Task: estimate the PBEsol on r2SCAN+rVV10 geometries result for a shorted capacitor of polar (Pca21) Hf0.5Zr0.5O2 (001) between Ti-ended TiN(111) electrodes (8 cation planes thick, ordered alloy, rock-salt TiN strained to fit the film, abrupt single-domain model, polarization counted from cubic fluorite, polarized from bottom to top, with one added O atom between cation planes 2 and 3 from the bottom, one per 79 Å², neutral cell) (remark: not checked against measurements; the film became distorted at an interface).
Answer: defect formation energy of the additional O, from O2 at 0 K, without corrections -2.80 eV

Task: estimate the PBEsol with a finer k-mesh on r2SCAN+rVV10 geometries result for a shorted FeCAP made of (111)-oriented Pca21 Hf0.5Zr0.5O2 and Ru(0001) electrodes (6 cation planes thick, ordered alloy, hcp Ru strained to fit the film, abrupt single-domain model, polarization counted from cubic fluorite, polarized from bottom to top, with one added O atom just under cation plane 3 from the bottom (by its place in the cubic fluorite), one per 45 Å², neutral cell) (remark: not checked against measurements; the defect may be spread over several sites; includes a change in the film far from the defect; includes a slide or shear of the stack; includes the electrode's rearranging).
Answer: defect formation energy of the additional O, from O2 at 0 K, without corrections -1.78 eV

Task: estimate the PBEsol on r2SCAN+rVV10 geometries result for a shorted FeCAP made of (001)-oriented Pca21 Hf0.5Zr0.5O2 and Mo(110) electrodes (8-cation-plane film, ordered cation arrangement, bcc Mo electrodes strained in-plane to match the film, sharp interfaces, single domain, P referenced to the cubic fluorite phase and pointing up, O interstitial between cation planes 7 and 8 counted from the bottom, 1 per 79 Å², charge-neutral supercell) (remark: not checked against measurements; the defect may be spread over several sites).
Answer: defect formation energy of the additional O, from O2 at 0 K, without corrections -3.00 eV